{"compound": "nickel hafnium antimonide (Ni2HfSb)", "space_group": "P6_3/mmc, no. 194", "method": "r²SCAN, with a core hole", "mean Ni 2p3/2 core-level binding energy from core-hole calculations [eV]": 852.60, "span of 2p3/2 XPS binding energies over all nickel sites [eV]": 0.00}